Simulation summary

## BaSr2Ru3O9 (P4/mmm)
PBE results
N(E) within ~0.4 eV of EF: 0.519 states/eV per atom
spin polarization around the Fermi energy: -6.29 %
maximum site-projected spin moment: 1.392 μ_B

## In2Ga3AuBi6 (No. 156), cell parameters taken from In2Ga3AuSb6
PBE results
N(E) within ~0.4 eV of EF: 0.261 states/eV per atom

## NbTi2W3N6 (P3m1)
SCAN results
N(E) within ~0.4 eV of EF: 0.388 states/eV per atom

## W2Ta2Ge3Si5 (No. 6)
LDA results
N(E) within ~0.4 eV of EF: 0.260 states/eV per atom

## Hf6AlSiC4 (P-6m2), on the lattice of Ti6AlSiC4
TPSS results
N(E) within ~0.4 eV of EF: 0.259 states/eV per atom

## InHgO (Cmme), at 9 GPa
WC results
remark: doubtful
N(E) within ~0.4 eV of EF: 0.341 states/eV per atom

## ZrTaC2 (No. 156)
r2SCAN results
N(E) within ~0.4 eV of EF: 0.251 states/eV per atom

## SbBN2 (P-62m)
LDA results
N(E) within ~0.4 eV of EF: 0.369 states/eV per atom

## Pt2Ni6GeSi3 (Pm)
vdW-DF-C09 results
remark: doubtful: the average over energy may be far from the value at the Fermi level itself, and can even change the other way
N(E) within ~0.4 eV of EF: 0.379 states/eV per atom

## TiTaNbN3 (No. 5)
PBE results
N(E) within ~0.4 eV of EF: 0.437 states/eV per atom

## Li2NbSe2 (No. 115), P-4m2 chemical order, 33% hetero-pairs
rev-vdW-DF2 results
N(E) within ~0.4 eV of EF: 0.800 states/eV per atom
ΔE relative to the P-4m2 ordered structure (67% unlike pairs): 17.61 meV/atom

## Zr3VN4 (Pm-3m), +0.5% biaxial strain in the (001) plane
PBEsol results
N(E) within ~0.4 eV of EF: 0.304 states/eV per atom
maximum site-projected spin moment: 1.842 μ_B

## Hf3NbO8 (No. 221)
PBE results
remark: doubtful
N(E) within ~0.4 eV of EF: 0.330 states/eV per atom

## I, 2D sheet
PBEsol+D3(BJ) results
remark: doubtful: it relaxed to a cell whose proportions differ from the given one's by over 8%
N(E) within ~0.4 eV of EF: 0.488 states/eV per atom

## RuPtCu2Al8 (No. 21), (001) plane strained biaxially by -2.25%, remaining dimensions unchanged
TPSS results
N(E) within ~0.4 eV of EF: 0.399 states/eV per atom

## Ru2SnSi (P-6m2), on the lattice of Fe2SnSi
revTPSS results
N(E) within ~0.4 eV of EF: 1.056 states/eV per atom